DFT (PBEsol) run on Σ59 (7-13)[11-2] symmetric tilt grain boundary in diamond-cubic C (remark: from thin grains and few k-points, so it can be tenths of an eV off) finished: highest occupied level relative to the bulk valence band maximum = -0.30 eV, lowest empty level relative to the bulk conduction band minimum = -0.06 eV
r2SCAN meta-GGA run on Σ9 (5 5 11)/(1 1 13)[1-10] asymmetric tilt grain boundary in diamond-cubic Si (remark: from thin grains and few k-points, so it can be tenths of an eV off; a lower structure may exist) finished: highest occupied level relative to the bulk valence band maximum = -0.09 eV, lowest empty level relative to the bulk conduction band minimum = 0.05 eV